DFT results

Task: estimate the r²SCAN+rVV10//rev-vdW-DF2 result for CH3OH* dissociation to CH3O* + H* on Cl/Ir(111) with 7.8 Cl atoms/nm² (slab cell with a surface area of 1.03 nm²) (remark: not checked against measurements; the layer rearranges into a higher form than its reference, and a lower one may exist; the search may have missed a lower arrangement of the layer).
Answer: reaction energy with each species adsorbed separately 1.17 eV

Task: estimate the optB88-vdW//rev-vdW-DF2 result for decomposition of adsorbed W(C2H4)Br to adsorbed WBr and adsorbed C2H4 on the W(110) surface (remark: this method puts whole depositions too far uphill).
Answer: reaction energy with each species adsorbed separately 0.37 eV